Simulation summary

At the WC level, HfAuCuZn in F-43m shows a density of states within about 0.2 eV of the Fermi level of 0.358 states/eV per atom and a mean Fermi velocity of 5.959 10⁵ m/s.

At the PET-OMat-S (machine-learned potential) level, intermetallic WPtNi in P4/nmm shows a lowest optical phonon at the zone centre (negative if imaginary) of 48.38 cm⁻¹.

According to LAK, WNb2VC4 in Pmm2 has a density of states within about 0.2 eV of the Fermi level of 0.702 states/eV per atom.

According to DFT-PBEsol, NaLiCuPS4 in I-4 (+1.6% equibiaxial strain in (001), other strain components zero) (remark: without LO-TO splitting) has a highest zone-center phonon frequency of 505 cm⁻¹.

According to DFT (LDA), hcp cobalt (remark: doubtful) has a mean Fermi velocity of 3.629 10⁵ m/s.

According to DFT (LDA), intermetallic Mg4CuZn in I422 (remark: doubtful) has a density of states within about 0.2 eV of the Fermi level of 0.294 states/eV per atom.

According to DFT-r2SCAN, tantalum titanium silicide (TaTiSi) in I4/mmm has a resistivity from phonons at 300 K (in the basal plane) of 16.95 μΩ cm, a resistivity from phonons at 300 K (along c) of 36.39 μΩ cm, an electron-phonon coupling constant λ of 0.331 and an electrons' mean free path at 300 K of 6.908 nm.

At the DFT-PBEsol level, MgHg3S2Se2 in R3m shows a lowest optical phonon at the zone centre (negative if imaginary) of -81.23 cm⁻¹.

According to TASK, Al7P2As2Sb3 in R3m has a hole mass (harmonic mean over directions) of 0.325 m_e.

At the DFT-PBEsol level, intermetallic CaLaPdCu in Amm2 shows a bulk modulus of 56 GPa.

At the DFT (LDA) level, MgMo2O4 in Fd-3m (remark: doubtful: it includes the strain energy of another functional's geometry) shows a formation energy of -2.19 eV per atom.

At the EAM (force field) level, intermetallic Ta2W3Mo2 in R-3m shows a bulk modulus of 257 GPa.